{"formula": "4H-SiC", "case": "substitutional cobalt impurity at the carbon site, 4H, C k site, -1 charge state, off-center Co, resembling a vacancy–interstitial pair, free-carrier scattering neglected, defect concentration 1×10²⁰ cm⁻³", "xc": "PBEsol (partly with r²SCAN force constants) + T-matrix and Boltzmann transport", "remark": "the same calculation in r2SCAN missed its lab check on dopants that give free carriers; the defect's scattering is probably a little low; from a small supercell, whose images affect the defect strongly", "phonon thermal conductivity normal to the c-axis at 300 K [W/m·K]": 133, "κL ∥ c at 300 K [W/m·K]": 129}